formula, case, method, remark, "minimum one-hop energy barrier, proton to another O atom, q = +1 [eV]"
interstitial H in amorphous In-Ga oxide (In:Ga = 1:5), mean over 9 sites with 1 In + 1 Ga around the hydroxyl's O, HSE06, a learned potential made the glass; not checked against measurements, 0.74